HSEsol+SOC gives β-Nb$_2$C a DOS within ~0.4 eV of E$_F$ of 0.323 states/eV per atom.

HSE06 predicts that the neutral point defect Mn$_{Ni}$ in NiMnF$_6$ (R$\bar{3}$, no. 148) (32-site supercell) has a calculated largest gap near E$_F$ of 1.319 eV, a calculated electronic gap between occupied and empty levels of 0.794 eV, a net spin magnetization integrated over the cell of 23 Bohr magnetons and a highest spin moment of any atom of 4.368 Bohr magnetons.

HSE06 gives SnPbS$_2$ (010) (C2/m, no. 12) (10.3 Å thick) a VBM depth below vacuum of 4.2 eV.

PBEsol predicts that the point defect Br$_{Te}$ (site 2 of 2) in Sc$_4$GeTe$_3$ (Cmmm, no. 65) (substitution level 1/12) has a DOS within ~0.4 eV of E$_F$ of 0.506 states/eV per atom.

AM05 gives SnFeOsZr (P$\bar{4}$3m, no. 215) a DOS within ~0.4 eV of E$_F$ of 0.390 states/eV per atom.

HSE06 predicts that Cd$_3$Se$_2$Te (Imm2, no. 44) has a calculated lowest direct bandgap of 1.297 eV.

TM gives the (10-10) surface of WRu5 (P-62m) (12.2 Å film) a DOS within ~0.2 eV of E$_F$ of 1.116 states/eV per atom.

PBEsol predicts that the (11-20) surface of CsY2TlSe4 (P-6m2) (10.3 Å film) has a VBM depth below vacuum of 4.1 eV.

PBEsol gives a (001)-oriented film of Pt$_2$Mo (~12 Å thick, outermost Pt replaced by Ni) a mean distance to the closest neighbouring atom of 2.602 Å, a vertical distance between the top and bottom atoms of 10.53 Å and a distance from a substituted site to the nearest host atom in the film of 2.493 Å.

N12 gives Bi$_2$Pb$_2$RbCs (010) (Imm2, no. 44) (7.0 Å thick) a VBM depth below vacuum of 3.1 eV.

r²SCAN+rVV10 gives PdMgSrGe$_2$ (100) (I$\bar{4}$m2, no. 119) (4.3 Å thick) a calculated electronic band gap of 0.0 eV.

SCAN+rVV10 predicts that Mg2ZnSnSe4 (I-42m) has a cell volume per atom of 27 Å3/atom.

HSE06 predicts that In$_5$Ag$_{12}$Au$_2$ (100) (C2/m, no. 12) (13.1 Å thick) (remark: doubtful: it includes the strain energy of another functional's geometry) has a surface energy per unit area of 0.7 J/m².

r2SCAN gives Cr$_3$CN (Cmcm, no. 63) an optical reflectivity at a wavelength of 589 nm of 63.47 %, an optical constant n at 589 nm of 2.772, a k (589 nm) of 4.015, an optical constant n at 193 nm of 1.968 and a k (193 nm) of 2.496.

LDA gives Cu3SbTe4 (Fmm2) a DOS within ~0.4 eV of E$_F$ of 0.448 states/eV per atom.

PET-MAD-S 1.6 (machine-learned potential) predicts that Pd4Ge (Cmmm) has a cell volume per atom of 16 Å3/atom.

PBEsol predicts that a neutral Ge vacancy (site 2 of 7) in Sn2Ge7C3 (Cm) (48-atom cell) (remark: doubtful: it relaxed to a cell whose proportions differ from the given one's by over 8%) has a DOS within ~0.4 eV of E$_F$ of 0.159 states/eV per atom.

HSE06 predicts that the (100) surface of Ni2ZrGe2 (P4/nmm) (7.6 Å film) has a work function φ of 4.1 eV.

PBEsol gives BiRu$_2$O$_6$ (11$\bar{2}$0) (P$\bar{3}$1m, no. 162) (10.4 Å thick) a DOS within ~0.2 eV of E$_F$ of 0.856 states/eV per atom.

r2SCAN predicts that CrMoWC$_3$ (P3m1, no. 156) has a length of lattice vector a of 2.860 Å, a lattice parameter c of 8.231 Å, a D$_{calc}$ of 10.47 g/cm^3, a mean distance to the closest neighbouring atom of 2.129 Å and a min. internuclear distance of 2.075 Å.

PET-OMat-S (machine-learned potential) gives the point defect Sn$_{Bi}$ in BiLi (P4/mmm, no. 123) (substitution level 1/16) a substitutional energy of 0.1 eV.

r2SCAN gives the point defect O$_{N}$ in NiLaN (P4$_2$/mmc, no. 131) (substitution level 1/8) a length of lattice vector a of 3.694 Å, a lattice parameter c of 7.233 Å, a ⟨d$_{NN}$⟩ (dopant site, 2-fold coordination) of 1.891 Å and a per-atom volume change ΔV/V$_0$ of 0.042 %.

GAM gives Sn substituting for Si (site 2 of 5) in Ge9Si5 (Cm) (1 in 15) (remark: doubtful: it includes the strain energy of another functional's geometry) a substitutional energy of 0.4 eV.

r2SCAN predicts that ordered Ag2Mo0.5W0.5O4 (No. 216) has a cell volume per atom of 14 Å3/atom.

PBEsol+DMFT predicts that the point defect In$_{Ge}$ in GaMnGe (P4/nmm, no. 129) (substitution level 1/8) has a maximum long-time d-shell magnetic moment in the paramagnetic phase of 2.624 Bohr magnetons and a largest unscreened (instantaneous) d-shell local moment of 3.043 Bohr magnetons.

r²SCAN+SOC predicts that Cu$_5$ScY$_4$ (P4/mmm, no. 123) (remark: doubtful: it includes the strain energy of another functional's geometry) has a formation energy from the elements of -0.2 eV/atom.

r2SCAN predicts that Tl5In3C6 (Pm) has a cell volume per atom of 19 Å3/atom.

PET-OMat-S (machine-learned potential) gives the neutral point defect V$_{Pt}$ in Ga$_2$AuPt (P$\bar{3}$m1, no. 164) (vs. pure elements, 36 atoms/cell) a formation energy E$_f$ of 1.5 eV.

r2SCAN gives NiVBaP$_2$ (I$\bar{4}$m2, no. 119) a bulk modulus of 78 GPa.

rev-vdW-DF2 gives Sn$_6$Te$_7$S$_2$ (P1, no. 1) a DOS within ~0.4 eV of E$_F$ of 0.504 states/eV per atom and an energy of mixing ΔE$_{mix}$ (reference states: Sn$_2$Te$_3$ and Sn$_2$S$_3$, both in space group R$\bar{3}$m) of 21.26 meV per atom.

MN15-L gives the point defect Ag$_{Si}$ in TaSi$_2$ (P3$_2$12, no. 153) (substitution level 1/18) a DOS within ~0.4 eV of E$_F$ of 0.260 states/eV per atom.

PBEsol predicts that HfNbPd (P4/nmm) has a formation energy from the elements of -0.4 eV/atom.